Computed values

compound  space group  theory  average Bader charge of Y [e]  average Bader charge of Ir [e]  average Bader charge of In [e]
tetragonal Y3Ir2In  P4/mmm  DFT-r2SCAN  1.63  -1.89  -1.10